First-principles data

We ran PET-MAD-S 1.6 (machine-learned potential) on Se5 Sn1 Zn4 (space group I-4m2) and found that its frequency of the lowest Γ-point optical mode (negative values denote imaginary frequencies) is -33.05 cm^-1. We ran PET-OMat-S (machine-learned potential) on Ag6 Al1 Ti1 (space group Pmm2) and found that its frequency of the lowest Γ-point optical mode (negative values denote imaginary frequencies) is 58.03 cm^-1. When Al1 As1 Ga1 P1 (space group Pmm2) (+2.25% biaxial strain parallel to (100), zero out-of-plane strain) is calculated with GGA-PBEsol, the frequency of the lowest Γ-point optical mode (negative values denote imaginary frequencies) is 98.89 cm^-1. We ran SevenNet-0 (machine-learned potential) on Cr2ZnC (space group R-3m) and found that its frequency of the lowest Γ-point optical mode (negative values denote imaginary frequencies) is 95.57 cm^-1. We ran MACE-MPA-0 (machine-learned potential) on Al5 Ga6 La3 Sc1 (space group F222) and found that its frequency of the lowest Γ-point optical mode (negative values denote imaginary frequencies) is 53.55 cm^-1. When dibarium trisilicate (space group C2/m) is calculated with MACE-MPA-0 (machine-learned potential), the frequency of the lowest Γ-point optical mode (negative values denote imaginary frequencies) is 16.40 cm^-1. When Ca2 Cd3 La1 Pd1 Pt2 (space group Amm2) is calculated with PET-OMat-S (machine-learned potential), the frequency of the lowest Γ-point optical mode (negative values denote imaginary frequencies) is 60.05 cm^-1. When In1 Mn1 Rh2 (space group P4/mmm) ((001) biaxial strain, ε = +1%) is calculated with GGA-PBEsol, the frequency of the lowest Γ-point optical mode (negative values denote imaginary frequencies) is 128.1 cm^-1. We ran GGA-PBEsol on Ag1 Al6 Cu2 Pt1 (space group P3m1) and found that its frequency of the lowest Γ-point optical mode (negative values denote imaginary frequencies) is 67.69 cm^-1. We ran SevenNet-0 (machine-learned potential) on TaPd7 (space group I4/mmm) and found that its frequency of the lowest Γ-point optical mode (negative values denote imaginary frequencies) is 61.34 cm^-1. We ran LDA on As2 Cs1 Mg4 Sb1 (space group P4/mmm) and found that its frequency of the lowest Γ-point optical mode (negative values denote imaginary frequencies) is 44.40 cm^-1. We ran PET-OMat-S (machine-learned potential) on Ni1 W2 (space group I4/mcm) and found that its frequency of the lowest Γ-point optical mode (negative values denote imaginary frequencies) is 106.2 cm^-1.